Calculated properties

hybrid DFT (HSE06) gives Zn2Mg2KAsO3 (Amm2) (remark: doubtful: it includes the strain energy of another functional's geometry) an alloy formation enthalpy from the P-6m2 parent compounds KZn4AsO3 and KMg4AsO3 of -34.87 meV atom⁻¹.
SevenNet-0 (machine-learned potential) predicts that Zn3MgKAsO3 (Amm2) (remark: doubtful: the cell and its end members may not have kept one structure) has an alloy formation enthalpy from the P-6m2 parent compounds KZn4AsO3 and KMg4AsO3 of 12.95 meV atom⁻¹.